Simulation summary

crystal & space group & case & method & remark & result \\
\hline
Ru2B3 & P6_3/mmc & - & r²SCAN & - & mean density of states in a window of roughly ±0.4 eV centred on EF 0.201 states/eV per atom \\
YSc4N5 & C2/m & (100) slab, 18.6 Å film & MACE-MPA-0 (machine-learned potential) & - & surface energy 2.6 J m⁻² \\
ZrTiN2 & P4/mmm & (110) slab, 6.6 Å film & GGA-PBEsol & - & mean density of states in a window of roughly ±0.2 eV centred on EF 0.422 states/eV per atom \\
ZrNCl & R-3m & sheet, 2 layers & r2SCAN+D3(BJ) & - & conduction band minimum below the vacuum level 4.7 eV \\
indium monotelluride & - & 2D sheet & MS2 & - & E_vac − E_VBM 5.6 eV \\
D0a NbNi3 & - & Mo dopant on a Nb site, 1 in 8 & optB88-vdW & - & mean density of states in a window of roughly ±0.4 eV centred on EF 0.682 states/eV per atom \\
VMnB2 & Amm2 & - & GGA-PBEsol & - & net magnetic moment μ 0.3 μ_B/atom \\
SiGe & Pmma & P dopant on a Si site, 1 in 16 & PET-OMat-S (machine-learned potential) & - & substitution energy 0.2 eV \\
Sc2SeTe2 & - & Ge substituting for Sc (3-fold site) in a sheet, 25% Ge & GGA-PBE & doubtful & work function 5.7 eV \\
LiC6 & P6/mmm & (10-10) slab, 7.5 Å film & GGA-PBEsol & - & mean density of states in a window of roughly ±0.2 eV centred on EF 0.306 states/eV per atom \\
Sn2Ge3Si3 & Pm & neutral Sn-on-Si antisite (next to 1 Ge and 3 Sn), 32-atom cell & GGA-PBE & - & mean density of states in a window of roughly ±0.4 eV centred on EF 0.121 states/eV per atom \\
Sr2ZrTiO6 & I4/m & (100) slab, 8.5 Å film & GGA-PBE & - & E_vac − E_VBM 6.0 eV \\
sodium iron arsenide & P4/nmm & (100) slab, 9.7 Å film & PET-MAD-S 1.6 (machine-learned potential) & - & surface energy 1.2 J m⁻² \\
GeCrTe3 & R-3 & sheet, 2 layers & PET-OMat-S+D3(BJ) (machine-learned potential) & - & cleavage energy Ecl 0.4 J m⁻² \\
GeSi5N8 & Pm & - & r²SCAN & - & directional harmonic mean hole mass ⟨1/mh*⟩⁻¹ 1.074 m₀ \\
Hf2S2SeTe & P3m1 & neutral Li interstitial, 24-atom cell, from the pure elements & PET-OMAD-S (machine-learned potential) & doubtful: it includes the strain energy of another functional's geometry & formation energy -1.4 eV \\
MgZnGe2O6 & R3 & - & GGA-PBE & - & a-axis length 5.025 Å; unit-cell parameter c 14.02 Å \\
FeSi-type ZrSb & - & (001) slab, 8.4 Å film & GGA-PBEsol & - & average nearest-neighbor distance 2.886 Å; film thickness (nucleus to nucleus) 7.029 Å; minimum interatomic distance 2.866 Å \\
MoSeTe & Cm & - & vdW-DF & - & directional harmonic mean hole mass ⟨1/mh*⟩⁻¹ 1.406 m₀ \\
chalcopyrite CuBS2 & - & neutral B-on-Cu antisite defect, 32-atom cell & GGA-PBE & doubtful & total spin moment per cell 0.370 Bohr magnetons; largest on-site spin moment 0.093 Bohr magnetons \\
GeSi3O8 & C2/m & N dopant on an O site (site 1 of 3), 6.25% N & GGA-PBEsol & - & a-axis length 8.515 Å; cell parameter along the b axis 5.487 Å; unit-cell parameter c 4.269 Å; ⟨dNN⟩ (dopant site, 3-fold coordination) 1.826 Å; relative variation of the volume per atom 0.875 % \\
NbP & I41md & (110) surface, 8.2 Å film & DFT-LDA & - & work function 4.2 eV \\
Sb4SeTe5 & C2/m & 2D sheet, 2 layers & r2SCAN+D3(BJ) & - & conduction band minimum below the vacuum level 4.3 eV \\
Hg2In & I4/mmm & (100) slab, 9.2 Å film & PBE+D3 & - & mean density of states in a window of roughly ±0.2 eV centred on EF 0.381 states/eV per atom \\
Ga4TeSeS2 & Pm & - & GGA-PBE & - & aggregate compressional wave velocity VP 3.540 km s⁻¹; S-wave velocity of the polycrystalline material 1.903 km s⁻¹; Debye temperature from elastic constants 210.6 K \\
rhombohedral tungsten disulfide & - & 2D sheet, 3 layers & DFT-LDA & - & directional harmonic mean hole mass ⟨1/mh*⟩⁻¹ 0.729 m₀ \\
ZrSc5GaTe2 & Amm2 & - & r²SCAN & - & calculated bandgap energy 0.0 eV \\
WMoSi4 & Cmmm & (010) surface, 3.9 Å film & GGA-PBEsol & - & mean density of states in a window of roughly ±0.2 eV centred on EF 1.125 states/eV per atom \\
RuAg2 & Fm-3m & (111) slab, 14.4 Å film & PET-OMat-S (machine-learned potential) & - & surface energy 0.8 J m⁻² \\
InGaAl2N4 & Pm & - & GGA-PBE & - & B0 166 GPa \\
IrRhAl2 & P4/mmm & (110) slab, 4.2 Å film & optB88-vdW & doubtful: it includes the strain energy of another functional's geometry & surface energy 2.1 J m⁻² \\
InSbSTe2 & R3m & - & PBE+D3 & doubtful: the gap is so narrow that the bands may be crossed or inverted & calculated bandgap energy 0.1 eV \\